A neutral tellurium monovacancy in Ag₂HgGeTe₂S₂ (C2, monoclinic) was studied in r2SCAN+rVV10, where its change in net magnetic moment per vacancy equals 0.00 μB.

The (010) surface of Cu2CdSnTe3S (Cm) was studied in DFT-r2SCAN (remark: on (010), next to Cu), where its H₂ dissociation barrier relative to the adsorbed molecule at the r2SCAN level equals 0.84 eV, its Ea(H₂(g) dissociative adsorption, r2SCAN) equals 0.764 eV and its DFT-r2SCAN transition-state energy for bond cleavage in H₂ equals 0.76 eV.

Cu₁₆ZnFe₇Sn₈Se₃₂ (I-42m, tetragonal) was studied in DFT-r2SCAN, where its maximum local magnetic moment equals 3.29 μB, its saturation magnetisation μ_0M_s equals 0.00 T and its min(E_non-FM) − EFM equals -20 meV per magnetic atom.

YAuO₂ (yttrium gold oxide) (R-3m, rhombohedral) was studied in DFT-r2SCAN, where its bulk modulus equals 125 GPa.